Computed values

According to r²SCAN, Ag interstitial migration in cubic zinc monosulfide (path: the lowest for long-range travel, charge +1) (remark: a rival form or path lies close; an unconfirmed saddle; it may have changed its form; not checked against measurements) has a migration energy at +2% biaxial strain in the (001) plane for the most favorable orientation of 0.225 eV and a migration energy at +1% strain under uniaxial stress along [110], most favorable orientation of 0.229 eV.